First-principles data

## SiH3(NMe2) adsorbed on Si0.5Ge0.5(100)-(2×1), with one Cl on each dimer atom, coverage 0.82 per nm², intact
r²SCAN+rVV10 results
remark: one random arrangement of the alloy
deformation energy of the surface: 0.00 eV
deformation energy of the adsorbate: 0.00 eV
interaction energy of the deformed adsorbate and surface: -0.33 eV
nonlocal dispersion term of the adsorption energy: -0.21 eV

## CCHC on CO-precovered Rh(111) (4.0 CO/nm²), cell cross-section 1.01 nm^2
optB88-vdW//rev-vdW-DF2 results
remark: the same calculation in rev-vdW-DF2 missed its lab check on clean surfaces
formation energy (against CH4(g) and H2(g)): 4.00 eV
change in adsorption energy from the clean surface (positive if weaker): 0.00 eV

## wz-AlN:Mg,Si with 8.33% Mg and 8.33% Si as percentages of all cation sites, (0001)-oriented film at +3% biaxial strain, single Al40Mg4Si4N48 special quasirandom structure, monodomain
r²SCAN+rVV10 results
remark: this method missed its lab check
piezoelectric constant d33,f of a clamped film (along its normal): 7.86 pm/V

## a-GaZnO (Ga:Zn = 5:1), O atom (bonded to 1 Ga and 2 Zn; 3.29 Å from the defect) at an O vacancy holding one H (charge +1; as H on metal; the missing O was bonded to 2 Ga and 1 Zn; nearest metals Ga at 1.9 Å, Ga at 2.0 Å, Ga at 3.2 Å, Ga at 3.3 Å and Zn at 3.5 Å)
HSE06 on r²SCAN geometries results
remark: such values missed their lab check; a learned potential made the glass; the sign means little, as η is near 1
quadrupole coupling C_Q of ¹⁷O: -5.61 MHz

## two-atom system of uncharged B and Re in free space, pair energy minus the sum of the isolated-atom energies, lowest state found
scalar-relativistic PBE0 results
remark: not checked against measurements; lacks spin-orbit coupling, which matters here
interaction energy (0.7 Å apart): 189.0 eV
interaction energy (0.8 Å apart): 111.1 eV
interaction energy (0.9 Å apart): 66.19 eV
interaction energy (1 Å apart): 39.32 eV
interaction energy (1.1 Å apart): 22.43 eV
interaction energy (1.2 Å apart): 11.83 eV

## Cl substituting for Ni at the Σ5 (210)[001] symmetric tilt grain boundary in CsCl-type NiAl, one solute atom per 0.73 nm²
r²SCAN results
remark: not checked against measurements
segregation energy from a substitutional site in bulk NiAl (negative if bound) (most stable site): -1.43 eV

## eta2-CuAl (C2/m)
rev-vdW-DF2 results
harmonic enthalpy of formation at 298 K: -0.220 eV/atom

## the aqueous cleavage of the Si-Si bond of Si(OH)3-SiH2OH (a cluster model of silicon) by HF, 3 further explicit waters, etchant at 1 mol/L, associative path
DLPNO-CCSD(T)/CBS//B3LYP-D4 plus ωB97M-V/SMD solvation results
remark: this method missed its lab check
Gibbs energy of the reactant complex relative to the separated reactants (25 °C): 20.7 kJ/mol
Gibbs energy of the first transition state relative to the separated reactants (Si-F forms and H transfer, 25 °C): 61.2 kJ/mol
Gibbs energy of the first intermediate relative to the separated reactants (adduct, 25 °C): 41.1 kJ/mol
Gibbs energy of the second transition state relative to the separated reactants (Si-Si breaks, 25 °C): 91.6 kJ/mol
Gibbs energy of the second intermediate relative to the separated reactants (with the bond broken and a new group on the center, 25 °C): 51.1 kJ/mol
Gibbs energy of the third transition state relative to the separated reactants (2 H transfers, 25 °C): 66.5 kJ/mol

## interstitial O impurity in the Σ23 (5 -14 3)/(-5 -13 6) asymmetric boundary of bcc Mo, misorientation angle 40.5°, MLIP stability rank 3/86 (rank 1 most stable), solute coverage 0.66 atoms/nm²
r²SCAN results
remark: not checked against measurements
segregation energy from its most stable site in bulk Mo (negative if bound): -2.46 eV

## elementary step *HCl → *Cl + *H on the Si-terminated (110) surface of Mo3Si
optB88-vdW//rev-vdW-DF2 results
remark: the same calculation in rev-vdW-DF2 missed its lab check; the saddle is mainly another motion than the bond's breaking
activation barrier from the adsorbed reactant: 0.05 eV
energy of the transition state relative to the gas-phase reactant: -0.25 eV

## zinc-blende gallium(III) arsenide, N-vacancy pair (N_As–V_As), lowest-energy configuration for each charge state
r²SCAN results
lowest principal value of the elastic dipole (positive if it expands the crystal) (charge +3, Fermi level at the valence band top): -4.3 eV
middle principal value of the elastic dipole (positive if it expands the crystal) (charge +3, Fermi level at the valence band top): -3.0 eV
highest principal value of the elastic dipole (positive if it expands the crystal) (charge +3, Fermi level at the valence band top): 2.2 eV

## gas-phase dissociative ionization e⁻ + IrMeCl → IrMe + Cl⁺ + 2 e⁻
r²SCAN-D4//ωB97X-D3(BJ) results
remark: not checked against measurements; a ground state's spin is unsure
thermochemical threshold energy at 0 K: 16.49 eV

## substitutional chlorine impurity (Cl_O) in amorphous InGaZnO4 prepared by melt quenching at 3 K/ps, on a threefold-coordinated O site with Ga neighbors at 1.89, 1.89 and 1.92 Å in the pristine host
DD-PBE0 results
remark: a learned potential made the glass; not checked against measurements; one site in one model; includes a lasting rearrangement of the glass
transition level below conduction band (+1/-1): -0.40 eV

## pristine TiN(100), reaction MoO2Cl2 → MoO2Cl* + Cl* at a full inhibitor layer of acetylacetone (enol) (bound by Hacac → C5H7O2* + ½ H2; 3.4 per nm²), 1.78 nm² surface unit cell, gas-phase pressure of 10 Pa
transition-state theory on rev-vdW-DF2//r²SCAN+rVV10 results
remark: not checked against measurements; the adsorbed precursor is ionized, so this holds only at about one per cell; with estimated vibrations
Arrhenius activation energy of the reaction from the adsorbed state (400 °C): 1.45 eV
log10 of the rate constant of the reaction from the adsorbed state in s⁻¹ (400 °C): -0.3
log10 of the forward rate per site in s⁻¹, ignoring the reverse reaction (400 °C): -7.1

## the gas-phase reaction Nb(NtBu)(NMe2)3 → Nb(NtBu)H(NMe2)2 + MeN=CH2
r²SCAN-D4//PBE0-D3(BJ) results
remark: not checked against measurements; the saddle lies below the separated products
activation enthalpy at 298 K (one step): 176.5 kJ/mol

## gaseous ZrMeF, name: fluoro(methyl)zirconium
ωB97X-D3(BJ) results
remark: a ground state's spin is unsure
Hirshfeld charge on the Zr atom: 0.52 e
Hirshfeld charge on the methyl ligand: -0.23 e
Hirshfeld charge on the F atom: -0.29 e
Hirshfeld spin population on the Zr atom: 1.93
Hirshfeld spin population on the methyl ligand: 0.05
Hirshfeld spin population on the F atom: 0.02

## diamond cubic silicon, Bi-Sb pair (Bi_Si–Sb_Si), charge 0, atom: Bi with 3 Si at 2.64 to 2.65 Å and 1 Sb at 3.14 Å, part of the defect
PBEsol ΔSCF on r²SCAN geometries results
remark: such values missed their lab check, which had only other elements; one k-point can split like atoms by about 0.3 eV; the frozen core may make Bi's shifts too large
core-level Bi 4f binding-energy shift (relative to Bi on Si's site at charge +1): -0.84 eV

## O in place of one Pd atom 3.9 Å below the Pd(100) surface, O relaxes off the site
rev-vdW-DF2 results
height of O above the clean surface's top atoms: -3.23 Å
displacement of O from the lattice site: 1.13 Å
distance from O to the nearest Pd: 1.99 Å
Bader charge of O: -0.66 e
largest displacement of a host atom: 0.09 Å

## 4H-silicon carbide, Ti at an interstitial site, 4H polytype, charge +2, spin 1, about C3v symmetry, nucleus: C with 4 Si at 1.88 to 1.89 Å, 4.81 Å from the atom with the most spin, mean of 6 alike
PBEsol on HSE06 geometries results
isotropic ¹³C hyperfine coupling a: 3.53 MHz
axial ¹³C hyperfine coupling b (A∥ = a + 2b): 0.29 MHz
net spin on the atom (in its Voronoi cell): 0.007 electrons

## nickel monosilicide (NiSi) (Pnma), S diffusing interstitially, S on the Ni site with that atom kicked out in the ground state, along the fastest diffusion direction, [010], H2S and H2 at 1 bar each, assuming a dilute solution and no compound formation
PBEsol + harmonic transition-state theory on rescaled r²SCAN geometries and vibrations results
remark: not checked against measurements; the small cell strains the saddle, raising its energy; the barrier within one plane is at rougher settings; one saddle of the network is mostly a move of host atoms, with an assumed prefactor; an unconverged hop may be higher; a lower path may have been missed
log10 of the permeability in atoms/(m s) (100 °C): -45.5
log10 of the permeability in atoms/(m s) (400 °C): -16.7
log10 of the permeability in atoms/(m s) (800 °C): -3.2

## Si(OH)3-NH2 + H3O⁺ acid hydrolysis reaction in water (Si–N cleavage, silicon nitride cluster model), with 6 extra explicit water molecules and 1 M etchant, via an associative route
r²SCAN-D4/SMD//B3LYP-D4 results
remark: this method missed its lab check; in ωB97M-V/SMD it lies below a neighboring minimum, so is no barrier from that side
Gibbs energy of the second transition state relative to the separated reactants (H transfer, 25 °C): -23.4 kJ/mol

## gas-phase reaction Ru(EtCp)Et(CO)2 + H2 → Ru(EtCp)H(CO)2 + C2H6
ωB97M-V//PBE0-D3(BJ) results
remark: not checked against measurements
reaction enthalpy at 298 K: -84.9 kJ/mol
Gibbs energy of reaction at 298 K and 1 bar: -97 kJ/mol
Gibbs energy of reaction at 500 K and 1 bar: -106 kJ/mol
Gibbs energy of reaction at 700 K and 1 bar: -113 kJ/mol

## dinickel silicide (Ni2Si) (Pnma), randomly distributed O interstitials, 12.0 defects per 100 lattice sites
r²SCAN on PBEsol geometries results
remark: a cell changed shape, which a film might not allow; not fully relaxed
rough share of the projected density of states at the Fermi level (on Si): 6 %
rough share of the projected density of states at the Fermi level (on Ni): 90 %
rough share of the projected density of states at the Fermi level (on O): 4 %

## a-In–Ga–Zn–O with cation ratio In:Ga:Zn = 3:2:1, In atom (bonded to 6 O; to 5 O without the defect; 3.11 Å from the defect) at interstitial H (charge -1; as a hydroxyl; nearest metals Zn at 2.5 Å, Ga at 2.5 Å, In at 2.7 Å, In at 2.8 Å and Ga at 3.0 Å)
LAK on r²SCAN geometries results
remark: such values missed their lab check, which had only other elements; a learned potential made the glass; metals trap two of the electrons, and in HSE06 such forms are almost never as stable as charge +1
quadrupole coupling C_Q of ¹¹⁵In: -262 MHz